Simulation summary

Formula  Space group  Method  Result
MnAlSn  Pnma  TPSS  computed band gap 0.53 eV
Fr2NbSeCl5  I4mm  TASK  computed smallest direct gap 2.446 eV